We ran RPBE on (101)-twinned MnP-type NiSi with Ni replaced by Co at the twin boundary (solute coverage of 0.99 nm⁻²) (remark: not checked against measurements; a lower structure may exist; the solute's site lies off the boundary plane) and found that its E$_{seg}$ (best site, relative to the matching site in bulk NiSi, negative if bound) is 0.07 eV.